1. trigonal SnPAsO6 in P312, #149: HISS calculated band gap 4.49 eV